compound & symmetry & case & method & remark & result \\
\hline
SnSiSSe3 & P3m1 & - & PBE0 & doubtful: the step to a band edge, which was taken from another method's bands, may not hold here & calculated Eg^dir 2.009 eV \\
GaAlO3 & R-3 & (0001) biaxial strain, ε∥ = +1.6%, ε⊥ = 0 & PET-MAD-S 1.6+D3(BJ) (machine-learned potential) & - & strain energy Es 8.416 meV/atom; average in-plane normal stress (+ tensile, − compressive) 9.048 GPa \\
PdMg2 & Fm-3m & - & PBE & - & lowest ω_opt(Γ) (< 0 if imaginary) 186.0 cm-1 \\
HfSnO4 & P-4m2 & - & GW (G0W0 from PBE) & - & calculated band gap 2.88 eV \\
diamond cubic tin & - & at p = 0.5 GPa & PET-MAD-S 1.6 (machine-learned potential) & - & H − H(Pm-3m) -121.6 meV/atom \\
In3Se2S & Cm & +2% biaxial strain in the (100) plane, other dimensions held & PBE0@PBE & doubtful: the step to a band edge, which was taken from another method's bands, may not hold here & calculated band gap 1.44 eV \\
mercury thiogallate (HgGa2S4) & Ama2 & - & PBE+D3 & - & conduction-band effective mass 0.21 mₑ \\
InGaSe2 & - & 2D sheet & HSE06@PBE & - & calculated Eg^dir 2.528 eV \\
Pb8S2Se3Te3 & Pmm2 & - & HSE06@PBE & - & calculated Eg^dir 0.825 eV \\
NaMnP & P4/nmm & - & PBEsol & - & polycrystalline transverse sound velocity 3.039 km s⁻¹; θD from elastic constants 396.4 K \\
Sr2NbSnO6 & P4/mmm & - & SevenNet-0 (machine-learned potential) & without LO-TO splitting & maximum zone-center phonon frequency (no LO-TO splitting) 617 cm-1 \\
Pb2RuSnO6 & I4/m & - & r²SCAN & - & net magnetization 0.20 Bohr magnetons per atom \\
WGeSi & Pm & -1% biaxial strain parallel to (001) & PET-OMAD-S (machine-learned potential) & - & volume 13.9 A^3/atom \\
ZrHfSi4 & P2/c & - & PBEsol & - & calculated band gap 0.00 eV \\
PbGeCSi & R3m & at p = 8 GPa & PBEsol & - & mean density of states in a window of roughly ±0.2 eV centred on EF 0.332 states/eV per atom; mean magnitude of the group velocity on the Fermi surface 10.09 10⁵ m/s \\
WMoO6 & - & 2D sheet, isotropic in-plane strain of +2.4% & HSE03 & doubtful & valence band maximum below the vacuum level 8.77 eV \\